Simulation summary

[r2SCAN+rVV10] Ru₄CSi₃ in R3, no. 146 (remark: doubtful: the gap is so narrow that the bands may be crossed or inverted): calculated VBM–CBM gap = 0.1 eV
[r2SCAN+rVV10] ReTiTe₄ in P6̄m2, no. 187, at a pressure of 0.5 GPa: calculated VBM–CBM gap = 0.0 eV
[PBEsol] Hf₂GeSiO₈ in P4̄m2, no. 115: calculated VBM–CBM gap = 4.7 eV
[PBE] ZrHfSn₂O₆ in Fm3̄m, no. 225: calculated VBM–CBM gap = 1.8 eV
[rSCAN] NiSnBi2O8 in C2/m (remark: doubtful: a missing or small moment may come from starting with too little spin, or none): calculated VBM–CBM gap = 0.0 eV
[GLLB-SC] Sn₂Si₃Ge₅ in C2, no. 5, ε = -3% along [100], all other strain components zero: calculated VBM–CBM gap = 0.4 eV
[rSCAN] LiFeN in P63mc, +1.5% uniaxial strain along [0001], other dimensions held: calculated VBM–CBM gap = 0.3 eV
[r2SCANh] BiAlO3 in P3m1: calculated VBM–CBM gap = 2.2 eV